| formula | theory | E_vac(with sheet) − E_vac(without sheet) [eV] |
|---|---|---|
| Zn(10-10)/monolayer phosphorene contact | r2SCAN+rVV10 | 0.072 |
| Cd(10-10)/monolayer Sb2Te3 contact | r2SCAN+rVV10 | 0.187 |
| Zn(10-10)/monolayer α-In2Se3 (tetrahedral In down) contact | r2SCAN+rVV10 | 1.265 |
| Cd(10-10)/monolayer h-BN contact | r2SCAN+rVV10 | -0.504 |
| Zn(10-10)/monolayer ZrS3 contact | r2SCAN+rVV10 | 0.368 |